{"formula": "the gas-phase reaction Ni(EtCp)2 → Ni(EtCp) + EtCp", "xc": "PBE0-D3(BJ)", "r_min(Ni–C), leaving ligand, reactant [angstrom]": 2.176, "upper end of the range of Ni–C distances to the leaving ligand in the optimized reactant structure [angstrom]": 2.189, "summed Wiberg-Mayer bond order to the departing ligand": 0.89, "sum of Bader atomic charges over the leaving ligand in the reactant [e]": -0.42, "electronic bond dissociation energy without fragment relaxation [kJ/mol]": 384}
{"formula": "gas-phase reaction Ni(MeCp)(allyl) → Ni(allyl) + MeCp", "xc": "PBE0-D3(BJ)", "r_min(Ni–C), leaving ligand, reactant [angstrom]": 2.059, "upper end of the range of Ni–C distances to the leaving ligand in the optimized reactant structure [angstrom]": 2.156, "summed Wiberg-Mayer bond order to the departing ligand": 0.86, "sum of Bader atomic charges over the leaving ligand in the reactant [e]": -0.35, "electronic bond dissociation energy without fragment relaxation [kJ/mol]": 397}